1. gas-phase dissociative electron attachment e⁻ + AsHEt → AsEt + H⁻: CCSD(T)//ωB97X-D3(BJ) (remark: not checked against measurements) thermodynamic threshold (T = 0 K) 2.16 eV
2. interstitial H in amorphous Ga-Zn oxide (Ga:Zn = 1:2): HSE06 (relaxed in HSE06) (remark: a learned potential made the glass; not checked against measurements; some of its traps are shallow in r2SCAN, and may ionise in a larger cell) standard deviation across sites of the energy of a hydroxyl next to two trapped electrons relative to the hydride in charge state -1 0.26 eV
3. the (10-12)[1-210] symmetric tilt grain boundary in hcp Hf: r²SCAN (remark: this method missed its lab check) grain boundary energy 0.455 J m⁻², ΔV/A -0.02 Å
4. parallel bilayer of WSi2N4 sliding from AbBcBbA BcCaCcB to AbBcBbA CaAbAaC stacking, bottom-up stacking notation, uppercase anions: rev-vdW-DF2 (remark: not checked against measurements) cell parameter a (kept at the isolated-layer value) 2.909 Å, change in the electrostatic potential rise from the vacuum below to the vacuum above -278.4 mV, switchable out-of-plane polarization P_2D (half the absolute change in dipole per area) 1.232 pC/m, monolayer 2D elastic constant C11 558.6 N/m, monolayer 2D elastic constant C12 156.1 N/m
5. [Pb(H$_{2}$O)$_{6}$]²⁺(aq) + Cl⁻(aq) ⇌ [PbCl(H$_{2}$O)$_{3}$]⁺(aq) + 3 H$_{2}$O: PBE0-D3(BJ)/SMD//B3LYP-D4 with 12 explicit outer waters (remark: the same calculation in ωB97M-V/SMD missed its lab check; the method's mean absolute error on like measurements is 2.2 log units) lg K for complex formation at 25 °C 3.3
6. gaseous Ti(allyl)Cl3, name: (allyl)trichlorotitanium: ωB97X-D3(BJ) smallest Cl-Ti-allyl angle 103 degrees, largest Cl-Ti-allyl angle 122 degrees
7. ordered Hf$_{0.5}$Zr$_{0.5}$O$_{2}$ (#7), vacancy-hydrogen pair (Va$_{Zr}$–H$_{i}$), polar orthorhombic phase, alternating Hf/Zr (001) layers, charge state -3: r²SCAN (remark: such values missed their lab check) initial-state ΔBE(O 1s) vs. defect-free crystal (single atom at r = 1.5 Å from defect center) 0.17 eV, initial-state ΔBE(O 1s) vs. defect-free crystal (single atom at r = 2.2 Å from defect center) -0.97 eV, oxygen 1s initial-state core-level shift (CLS) in binding energy with respect to the pristine crystal, for the one atom with the lower value among 2 inequivalent types 2.5 Å from the center of the defect -1.16 eV, initial-state O 1s core-level binding energy shift relative to the pristine crystal for an atom 2.5 Å from the defect center (higher value of 2 inequivalent site types at that distance) -0.92 eV, initial-state ΔBE(O 1s) vs. defect-free crystal (single atom at r = 2.6 Å from defect center) -1.09 eV, initial-state ΔBE(O 1s) vs. defect-free crystal (single atom at r = 2.7 Å from defect center) -1.13 eV
8. clean ruthenium (0001) surface, reaction Ru(C6H6)(chd) → Ru(chd)* + C6H6* (Ru(C6H6)(chd) = (benzene)(1,3-cyclohexadiene)ruthenium), 1.01 nm² supercell: r²SCAN+rVV10 (remark: this method missed its lab check on barriers; a higher saddle may lie on the way; crowded by its periodic images; the adsorbed molecule has a nearly broken bond; the saddle covers only part of the step) activation energy E$_{a}$ referenced to the adsorbed state 0.92 eV
9. tetragonal P42/nmc ZrO$_{2}$ with Ca and Mo substituting 3.12% and 3.12% of the cations, respectively, σ = 0, single SQS configuration, Zr$_{30}$CaMoO$_{64}$: PBEsol (remark: the same calculation in r2SCAN+rVV10 missed its lab check) energy above the polar orthorhombic phase (Pca2_1) 5.0 meV per formula unit
10. isolated P⁰–Cr⁰ atom pair, lowest state identified, spin-unrestricted SCF: scalar-relativistic LDA (remark: unlike r2SCAN's) N$_{α}$ − N$_{β}$ at R = 0.8 Å 1, N$_{α}$ − N$_{β}$ at R = 0.9 Å 1, N$_{α}$ − N$_{β}$ at R = 1.1 Å 1
11. Mo(cyclo[CCHCHCHCH])Cp adsorbed on Mo/N-terminated β-Mo2N(001): rev-vdW-DF2 net adsorbate charge (Bader partitioning of the electron density) -1.05 e, ΔWF on adsorption, 1.62 nm² per adsorbate -0.41 eV, top harmonic vibrational frequency of the adsorbed species 3138 cm-1
12. free-standing ZrO$_{2}$ slab (parent phase: monoclinic P21/c, orientation: (100), cation layers: 3), pristine surface: LDA on r²SCAN+rVV10 geometries (remark: not checked against measurements) surface formation energy (mean of both faces) 2.22 J m⁻², E$_{rel}$ (reference: bulk monoclinic P21/c) 1278.3 meV per cation, vacuum-level difference ΔE$_{vac}$ between the two sides (absolute value) 1.09 eV
13. F-terminated α-Al$_{2}$O$_{3}$(0001) (15.3 F/nm²), reaction Al* + F* + CF3COOH(g) → Al(CF3COO)* + HF(g) at a top Al atom (originally bonded to 3 O and 3 F), 1.37 nm² surface cell: RPBE//r²SCAN+rVV10 (remark: not checked against measurements) ΔE$_{uptake}$ of the ligand 1.44 eV
14. organosilicate glass (SiCOH) with two methyl groups to three Si (modelled as Si27C18O45H54), reaction Si-CH3 + H2S → Si-SH + CH4 of one molecule with one Si-CH3 bond, at one 1.85 Å bond picked as typical, with the attacked Si bonded to 3 O and 1 C, and the leaving C to 3 H and 1 Si at angles of 108°, 112° and 113° to the bond, at the transition state: r²SCAN+rVV10 (remark: the glass is a bond-switching model) net Bader charge of the silicon atom under attack 3.14 e, Bader charge on the leaving C atom -0.52 e, Bader effective charge of the S atom originating from the molecule -0.53 e, QTAIM charge of the transferred H atom 0.07 e
15. the gas-phase dissociation Si(OtBu)3⁻ → Si(OtBu)2 + OtBu⁻: ωB97M-V//ωB97X-D3(BJ) (remark: not checked against measurements) dissociation energy (T = 0 K) 2.46 eV
16. gas-phase dissociative ionization e⁻ + HNEt2 → CH3CH2NHCH2CH2⁺ (rearranged) + H + 2 e⁻, parent molecule: diethylamine: B2GP-PLYP-D3(BJ)//ωB97X-D3(BJ) (remark: this method's mean absolute error is over its lab check's limit) thermodynamic threshold (T = 0 K) 8.94 eV
17. a-In–Ga–Zn–O with cation ratio In:Ga:Zn = 1:3:2, Ga atom (neighbours O at 1.84, 1.88, 1.94, 1.99 and 2.08 Å; nearest metal Ga at 2.84 Å), non-defective cell, melt-quench realization 3: r²SCAN ΔSCF (remark: not checked against measurements; a learned potential made the glass) Ga 2p BE shift vs. mean Ga BE of the defect-free film 0.14 eV
18. bare Si(001)-2×1 surface, reaction C2H2(g) → C2H2* (addition to dangling bonds; one C atom bonds to each site) at the two atoms of one dimer (bare Ge and bare Ge), 2.36 nm² surface cell: rev-vdW-DF2//r²SCAN+rVV10 (remark: r2SCAN+rVV10 missed its lab check on barriers) E$_{a}$ (relative to the adsorbed state) 0.23 eV, apparent barrier referenced to separated reactants -0.29 eV, reverse activation barrier E$_{a}$(rev) 1.39 eV
19. SeH + I channel of gas-phase SeHI dissociation: CCSD(T)//ωB97X-D3(BJ) (remark: not checked against measurements) bond strength (BDE, 0 K) 1.66 eV
20. wurtzite AlN (P63mc), Pb on Al's site: r²SCAN Bader charge on Pb for defect charge state q = +1 1.62 e, Bader charge on Pb for defect charge state q = 0 1.22 e, Bader charge on Pb for defect charge state q = -1 0.94 e
21. regular Si-Si bond near the SiO$_{2}$/Si(001) interface (model 2), 1.9 Å into the Si from interface 1, total charge 0, reaction: Si-Si + H2O → Si-OH + H-Si: HISS (remark: one path at one site in one model; not checked against measurements) barrier for the forward reaction 1.98 eV, backward barrier 2.53 eV, reaction energy -0.56 eV
22. a-In–Ga–Zn–O with cation ratio In:Ga:Zn = 1:1:4, O atom (bonded to 1 Ga and 3 Zn; 2.67 Å from the defect) at interstitial H (charge -1; as H on metal; nearest metals Zn at 1.7 Å, Zn at 1.8 Å, Zn at 2.2 Å, Zn at 2.7 Å and Zn at 2.9 Å): r²SCAN (remark: such values missed their lab check; a learned potential made the glass; usually not the lowest form at this charge) NQCC C_Q for ¹⁷O -1.46 MHz, quadrupolar asymmetry parameter η$_{Q}$ 0.88
23. gas-phase dissociative ionization e⁻ + i-C3F7OCH3 → CH3OC(CF3)2 + F⁺ + 2 e⁻, parent molecule: heptafluoroisopropyl methyl ether: PBE0-D3(BJ)//ωB97X-D3(BJ) thermodynamic threshold (T = 0 K) 21.96 eV
24. adsorbed atomic Pt on the Si-terminated surface of (110)-oriented I4/mmm Pt$_{2}$Si, bulk-truncated surface, most stable termination: PBEsol (remark: not checked against measurements) E$_{f}$,eff (300 °C, stoichiometric bulk reference) 0.82 eV